| formula | space group | theory | result |
|---|---|---|---|
| CaRhAs2 | I4/mmm | r²SCAN | computed band gap 0.00 eV |
| La₈Ir₃AuTe₄ | R3̄m | r2SCAN+rVV10 | L* value 65; redness (a*) -2; CIELAB yellow-blue coordinate b* -10; C*ab 10 |
| VMoPd₃ | C2/m | r²SCAN | V 3d projected DOS at the Fermi level (states/eV per V atom) 1.36; Mo 4d projected DOS at the Fermi level (states/eV per Mo atom) 1.08; Pd 4d projected DOS at the Fermi level (states/eV per Pd atom) 0.38 |
| MnGe₂F₆ | P2₁/c | r2SCAN+U | ratio of bulk to shear moduli (K/G) 1.43; longitudinal acoustic velocity 2.80 km s⁻¹; shear wave velocity 1.69 km s⁻¹; mean acoustic wave velocity 1.86 km s⁻¹; θD 218 K; minimum lattice contribution to the thermal conductivity 0.53 W/m-K |